According to optB88-vdW//r2SCAN+rVV10, the reaction RuO4 → RuO3* + O* on bare Ru(10-10) (0.92 nm² cell) (remark: r2SCAN+rVV10 missed its lab check on barriers; a higher saddle may lie on the way; its electronic state is in doubt; other bonds change too; r2SCAN+rVV10's magnetism here may be an artefact) has a saddle-point energy relative to the isolated reactants of -6.57 eV.

At the HSE06-D3(BJ)//r2SCAN+rVV10 level, the reaction Ru(tmm)(CO)3 → Ru(tmm)(CO)2* + CO (Ru(tmm)(CO)3 = tricarbonyl(trimethylenemethane)ruthenium) at a full inhibitor layer of (dimethylamino)trimethylsilane (bound by SiMe3(NMe2) + H* → SiC3H9* + C2H7N; 2.8 per nm²), less one molecule per cell, on hydroxylated w-ZnO(0001) with 5.6 bridging OH nm⁻² (A = 1.44 nm² per cell) (remark: not checked against measurements; the polar slab has an unscreened field) shows a reaction energy to the adsorbed products, relative to the separated reactants of 0.53 eV and a ΔE_rxn (separated reactants → separated products) of 0.38 eV.

According to r2SCAN+rVV10, the reaction [C7H17NO2Si]H* + Hf(NMe2)4 → [C7H17NO2Si]Hf(NMe2)3* + HNMe2 (Hf(NMe2)4 = tetrakis(dimethylamido)hafnium) at a full inhibitor layer of (3-aminopropyl)triethoxysilane (bound by APTES → SiC7H18NO2* + C2H5O*; 1.3 per nm²) on pristine W(110) (A = 1.48 nm² per cell) (remark: not checked against measurements; the reference layer relaxed to a lower form) has a saddle-point energy relative to the isolated reactants of 0.15 eV, an activation energy E_a referenced to the adsorbed state of 0.87 eV, a reaction energy to the adsorbed products, relative to the separated reactants of -0.42 eV and a ΔE_rxn (separated reactants → separated products) of 0.26 eV.

At the optB88-vdW//r2SCAN+rVV10 level, the reaction Mo(C6H6)2 → C12H11Mo* + H* (by C-H scission) on w-CoO(0001) with a bridging OH density of 5.7 × 10¹⁴ cm⁻² (Co native oxide model) (A = 1.40 nm² per cell) (remark: not checked against measurements; a structure isn't fully relaxed; this method nearly closes the oxide's gap) shows a reaction energy to the adsorbed products, relative to the separated reactants of 0.38 eV.

According to RPBE//r2SCAN+rVV10, tricarbonyl(1,3-cyclohexadiene)ruthenium adsorbed on pristine Co(0001) (A = 0.84 nm² per cell) (remark: not checked against measurements) has a molecular adsorption energy (negative if bound) of 0.02 eV.

According to transition-state theory on r2SCAN+rVV10, bis(ethylcyclopentadienyl)ruthenium adsorbed on (0001) face of beta-Si3N4 with a mixed termination of 6.0 Cl and 6.0 NH per square nanometre (A = 1.50 nm² per cell) (remark: not checked against measurements) has an Arrhenius activation energy of molecular desorption at 250 °C of 0.45 eV, a log10 of the pre-exponential factor for molecular desorption in s⁻¹ at 250 °C of 17.1, a log10 of the first-order rate constant for molecular desorption in s⁻¹ at 150 °C of 11.7 and a log10 of the first-order rate constant for molecular desorption in s⁻¹ at 250 °C of 12.7.

According to transition-state theory on optB88-vdW//r2SCAN+rVV10, the reaction Mo(CO)6 → Mo(CO)5* + CO* at a full inhibitor layer of hexanethiol (bound by HexSH → C6H13S* + ½ H2; 5.6 per nm²), less one molecule per cell, on clean TiN(100) (1.78 nm² surface unit cell, gas-phase pressure of 10 Pa) (remark: not checked against measurements; from a constrained structure, not a true saddle; with estimated vibrations) has a log10 of the rate constant from the adsorbed state in s⁻¹ at 250 °C of -53.0.

At the r2SCAN+rVV10 level, the reaction Ru(tmm)(CO)3 → Ru(tmm)(CO)2* + CO* (Ru(tmm)(CO)3 = tricarbonyl(trimethylenemethane)ruthenium) at a full inhibitor layer of butyl(dimethylamino)dimethylsilane (bound by SiMe2(nBu)(NMe2) → SiC8H20N* + ½ H2; 1.3 per nm²), less one molecule per cell, on pristine Cu(111) (A = 1.48 nm² per cell) shows a reacting Ru···C separation at the transition state of 2.68 Å and a reacting C···Cu separation at the transition state of 1.87 Å.

At the transition-state theory on HSE06-D3(BJ)//r2SCAN+rVV10 level, (cyclopentadienyl)tris(dimethylamido)hafnium adsorbed on bare amorphous HfO2 surface (1.19 nm² surface unit cell, gas-phase pressure of 10 Pa) (remark: not checked against measurements; crowded by its periodic images; one patch of a glass that a learned potential made) shows a log10(equilibrium coverage) of the molecularly adsorbed species at 250 °C, as a fraction of sites and with reactions neglected of 0.0.

At the HSE06-D3(BJ)//r2SCAN+rVV10 level, the reaction Ru(EtCp)2 → C14H17Ru* + H* (by C-H scission; Ru(EtCp)2 = bis(ethylcyclopentadienyl)ruthenium) at a full inhibitor layer of bis(dimethylamino)dimethylsilane (bound by SiMe2(NMe2)2 + H* → SiC4H12N* + C2H7N; 2.0 per nm²), less one molecule per cell, on amorphous MoO3 with 4.1 OH/nm² (model of the native oxide on Mo) (A = 1.46 nm² per cell) (remark: not checked against measurements; from a constrained structure, not a true saddle; one patch of a glass that a learned potential made) shows a saddle-point energy relative to the isolated reactants of 0.11 eV and a TS energy on the inhibited surface relative to that on the uninhibited surface, each at its best site of 0.11 eV.

According to transition-state theory on r2SCAN+rVV10, the reaction WCl5 → WCl* + Cl* + Cl* + Cl* + Cl* on pristine Mo(110) (1.12 nm² surface unit cell, gas-phase pressure of 10 Pa) (remark: this method missed its lab check on sticking probabilities; an upper limit; no saddle was found) has a log10 of the reactive sticking probability at 250 °C of 0.0.

According to r2SCAN+rVV10, the reaction Si-H* + MoF6 → Si-F* + MoHF5 on Si0.5Ge0.5(100)-(2×1):H (1 H per dimer atom) (A = 1.22 nm² per cell) (remark: one random arrangement of the alloy) has a bond distance of the new Si-F bond in the final state of 1.61 Å.

According to ωB97M-V//r2SCAN+rVV10, the reaction O-H* + Ru(EtCp)2 → O-Ru(EtCp)* + EtCpH (Ru(EtCp)2 = bis(ethylcyclopentadienyl)ruthenium) at a full inhibitor layer of (tert-butyl)(dimethylamino)dimethylsilane (bound by SiMe2(tBu)(NMe2) + H* → SiC6H15* + C2H7N; 2.1 per nm²), less one molecule per cell, on amorphous SiO2 surface with an OH density of 4.1 nm⁻² (A = 1.45 nm² per cell) (remark: not checked against measurements; a higher saddle may lie on the way; an unconfirmed saddle; one patch of a glass that a learned potential made; the slab has a lower form) has a saddle-point energy relative to the isolated reactants of 1.56 eV and an activation energy E_a referenced to the adsorbed state of 2.62 eV.

According to transition-state theory on optB88-vdW//r2SCAN+rVV10, the reaction O-H* + MoO2Br2 → O-MoO2Br* + HBr on model ruthenium native oxide, disordered RuO2 on Ru(0001), OH density 3.8 per nm² (1.57 nm² surface unit cell, gas-phase pressure of 10 Pa) (remark: not checked against measurements; its electronic state is in doubt; one patch of a glass that a learned potential made; the product isn't quite the equation's) has an E_A (Arrhenius) for volatile product desorption at 250 °C of 0.56 eV and a log10 k in s⁻¹ for the product desorption step at 250 °C of 9.4.

According to optB88-vdW//r2SCAN+rVV10, the reaction Ru(tmm)(CO)3 → RuC7H6O3* (in which the surface's O-H bond parts; Ru(tmm)(CO)3 = tricarbonyl(trimethylenemethane)ruthenium) at a full inhibitor layer of aniline (bound by aniline + OH* → C6H6N* + H2O; 3.3 per nm²) on (0001) facet of hexagonal La2O3 bearing 10.0 hydroxyl (OH) groups per square nanometer (A = 1.20 nm² per cell) (remark: not checked against measurements; includes a rearrangement of the surface; other bonds change too; the inhibitors move aside, over an unknown barrier; the slab has a lower form; the surface has many forms, and lower ones may exist) has a reaction energy to the adsorbed products, relative to the separated reactants of -0.67 eV.

According to transition-state theory on r2SCAN+rVV10, the reaction C6H12BO3* + H* → C6H13BO3 at a full inhibitor layer of pinacolborane (bound by HBpin + H* → BC6H12O2* + H2; 2.7 per nm²) on amorphous Al2O3 with 7.2 OH per nm² (1.11 nm² cell) (remark: this method missed its lab check on layers' densities and losses; one patch of a glass that a learned potential made; the slab has a lower form) has a forward Arrhenius activation energy at 250 °C of 0.61 eV, a decadic logarithm of the prefactor k_0 (in s⁻¹) for the forward step at 250 °C of 13.1, a log10 of the forward rate constant in s⁻¹ at 250 °C of 7.2, a log10(k_rev/s⁻¹) at 250 °C of 12.2, an E_A (Arrhenius) for volatile product desorption at 250 °C of 0.82 eV and a log10 of the product desorption prefactor in s⁻¹ (250 °C) of 18.1.